| compound | symmetry | case | experiment | functional | remark | result |
|---|---|---|---|---|---|---|
| 6R-tantalum disulfide | R3m | started as R3m (form 2) | - | LDA (VWN) | - | N(E) within ~0.2 eV of EF 0.538 states/eV per atom |
| alpha-quartz silica | P3221 | +2.4% biaxial strain in the (0001) plane | SiO2 (amorphous): electron mass 0.5 m_e (film, tunnelling effective mass, thermally grown thin oxide, Fowler-Nordheim tunnelling) | r²SCAN+D4 | - | average electron effective mass 0.50 mₑ |
| rhombohedral sodium indate (NaInO2) | R-3m | +2.4% biaxial strain in the (0001) plane, other dimensions held | - | PBE | without LO-TO splitting | highest Γ-point phonon frequency 437 1/cm |
| orthorhombic Ti2CuAl | Cmmm | at 4 GPa | - | r²SCAN | - | N(E) within ~0.2 eV of EF 0.905 states/eV per atom; mean magnitude of the group velocity on the Fermi surface 3.250 10⁵ m/s |